Calculated properties

PBE0 run on Ge2 O6 Ti1 in C2 (remark: doubtful: it includes the strain energy of another functional's geometry) finished: energy of mixing from TiO2 and GeO2 in the P3221 structure = -1.355 meV/atom